- ZrSi2O6 (P-31m): DFT-r2SCAN bulk modulus K 268 GPa